At the scalar-relativistic PBE0 level, an isolated pair of neutral Se and Ru atoms (lowest electronic state found, head-on collision, by centre-of-mass energy) (remark: not checked against measurements) shows a r_min(E = 1000 eV) of 0.632 Å and a r_min(E = 3000 eV) of 0.457 Å.
According to scalar-relativistic LDA, a pair of neutral Ar and Pt atoms in vacuum (lowest-energy state found, zero impact parameter, as a function of c.m. collision energy) (remark: not checked against measurements; lacks spin-orbit coupling, which matters here) has a r_min(E = 1 eV) of 1.830 Å, a r_min(E = 3 eV) of 1.715 Å, a r_min(E = 10 eV) of 1.536 Å, a r_min(E = 30 eV) of 1.325 Å and a r_min(E = 100 eV) of 1.069 Å.
According to scalar-relativistic LDA, an isolated pair of neutral Ga and Au atoms (lowest electronic state found, head-on collision, by centre-of-mass energy) (remark: not checked against measurements) has a r_min(E = 1000 eV) of 0.672 Å and a r_min(E = 3000 eV) of 0.4964 Å.
According to scalar-relativistic Hartree-Fock, a pair of neutral Cu and Y atoms in vacuum (lowest-energy state found, zero impact parameter, as a function of c.m. collision energy) (remark: not checked against measurements) has a r_min(E = 3 eV) of 1.966 Å, a r_min(E = 10 eV) of 1.584 Å, a r_min(E = 30 eV) of 1.305 Å, a r_min(E = 100 eV) of 1.031 Å, a r_min(E = 300 eV) of 0.807 Å and a r_min(E = 1000 eV) of 0.603 Å.